{"formula": "ZnO", "case": "2D form", "xc": "HSE", "conduction band minimum below the vacuum level [eV]": 2.7}
{"formula": "GeBi2Te4", "case": "2D form", "xc": "GGA-PBE", "conduction band minimum below the vacuum level [eV]": 4.1}
{"formula": "BiSb3Te6", "case": "2D form", "xc": "HSE", "conduction band minimum below the vacuum level [eV]": 4.4}
{"formula": "Hf2ZrS6", "case": "2D form, in-plane strain: -2%, biaxial", "xc": "rev-vdW-DF2", "conduction band minimum below the vacuum level [eV]": 5.5}
{"formula": "Bi2Te3", "case": "2D form", "xc": "r²SCAN", "conduction band minimum below the vacuum level [eV]": 4.2}
{"formula": "BiI3", "case": "2D form", "xc": "GGA-PBEsol", "conduction band minimum below the vacuum level [eV]": 3.9}
{"formula": "ZrS2", "case": "2D form, uniaxial ε = +2% along the shortest lattice translation", "xc": "GGA-PBE", "conduction band minimum below the vacuum level [eV]": 5.2}
{"formula": "BiSbSe3", "case": "sheet", "xc": "r²SCAN", "remark": "doubtful", "conduction band minimum below the vacuum level [eV]": 4.9}
{"formula": "InSbTe3", "case": "2D form", "xc": "GGA-PBE", "remark": "doubtful", "conduction band minimum below the vacuum level [eV]": 4.9}
{"formula": "HgGeI4", "case": "sheet", "xc": "GGA-PBEsol", "conduction band minimum below the vacuum level [eV]": 4.8}
{"formula": "SnSe", "case": "2D form", "xc": "HSE", "conduction band minimum below the vacuum level [eV]": 3.3}
{"formula": "HfSSe", "case": "2D form", "xc": "GGA-PBEsol", "conduction band minimum below the vacuum level [eV]": 5.1}
{"formula": "TiSnS4", "case": "2D form", "xc": "r²SCAN", "conduction band minimum below the vacuum level [eV]": 6.3}
{"formula": "BiSbS3", "case": "2D form", "xc": "LDA", "conduction band minimum below the vacuum level [eV]": 5.4}
{"formula": "CrCl3", "case": "2D form", "xc": "LDA+U", "conduction band minimum below the vacuum level [eV]": 5.0}
{"formula": "Sb2SeTe2", "case": "sheet", "xc": "r²SCAN", "conduction band minimum below the vacuum level [eV]": 4.3}
{"formula": "WTeS", "case": "2D form", "xc": "GGA-PBE", "conduction band minimum below the vacuum level [eV]": 3.5}
{"formula": "GeSb2Te4", "case": "sheet", "xc": "GGA-PBEsol", "remark": "doubtful", "conduction band minimum below the vacuum level [eV]": 4.2}
{"formula": "SnHgSeTe", "case": "2D form, in-plane strain: +2.25%, biaxial", "xc": "GGA-PBEsol", "remark": "doubtful", "conduction band minimum below the vacuum level [eV]": 4.7}
{"formula": "LaOCl", "case": "2D form", "xc": "GGA-PBE", "conduction band minimum below the vacuum level [eV]": 2.6}
{"formula": "ZnH2O2", "case": "2D form", "xc": "HSE", "conduction band minimum below the vacuum level [eV]": 1.3}
{"formula": "SnO", "case": "sheet, +4% uniaxial strain along a shortest lattice vector, other dimensions held", "xc": "GGA-PBE", "conduction band minimum below the vacuum level [eV]": 2.4}
{"formula": "InSbTe2Se", "case": "2D form, same cell size and shape as BiSbTe2Se", "xc": "r2SCAN+D3(BJ)-ATM", "remark": "doubtful", "conduction band minimum below the vacuum level [eV]": 5.2}
{"formula": "Sc2Sb2SeS3Te2", "case": "2D form", "xc": "RPBE", "remark": "doubtful", "conduction band minimum below the vacuum level [eV]": 4.5}
{"formula": "ordered MoSe0.5S1.5", "case": "2D form", "xc": "GGA-PBE", "remark": "doubtful", "conduction band minimum below the vacuum level [eV]": 4.0}
{"formula": "ScTeCl", "case": "sheet, -1% uniaxial strain along a shortest lattice vector", "xc": "r²SCAN", "conduction band minimum below the vacuum level [eV]": 4.9}
{"formula": "BN", "case": "2D form", "xc": "PBE0@PBE", "conduction band minimum below the vacuum level [eV]": 0.7}
{"formula": "TiCrCl6", "case": "2D form", "xc": "r²SCAN", "conduction band minimum below the vacuum level [eV]": 5.2}
{"formula": "MgCaCl4", "case": "2D form", "xc": "AM05", "conduction band minimum below the vacuum level [eV]": 2.7}
{"formula": "In6Te3Se2S", "case": "sheet", "xc": "PBE+D3(BJ)", "remark": "doubtful", "conduction band minimum below the vacuum level [eV]": 4.2}
{"formula": "MoSSe", "case": "2D form", "xc": "GGA-PBEsol", "remark": "doubtful", "conduction band minimum below the vacuum level [eV]": 4.4}
{"formula": "Ga2Sb4Te9", "case": "2D form", "xc": "RPBE", "conduction band minimum below the vacuum level [eV]": 4.2}